one added water molecule (whole or as two hydroxyls) in amorphous In-Zn oxide (In:Zn = 1:3), at a site beside a void where it rests at charge 0 as two hydroxyls, with O bonded to Zn at 2.00 Å, In at 2.14 Å, Zn at 2.15 Å, and O bonded to Zn at 1.94 Å, Zn at 2.02 Å, Zn at 2.10 Å; HISS (remark: a learned potential made the glass; not checked against measurements, and a related check on crystals missed; one site in one model; includes a lasting rearrangement of the glass); energy of two hydroxyls relative to the intact molecule: -0.58 eV
H2O impurity (one molecule, intact or as two OH) in amorphous 1:1:2 In-Ga-Zn oxide, at a site beside a void where it rests at charge 0 as two hydroxyls, with O bonded to Zn at 2.06 Å, Zn at 2.08 Å, In at 2.18 Å, and O bonded to Ga at 1.90 Å, Zn at 2.07 Å; HSE (remark: a learned potential made the glass; not checked against measurements, and a related check on crystals missed; one site in one model; includes a lasting rearrangement of the glass); energy of two hydroxyls relative to the intact molecule: -0.62 eV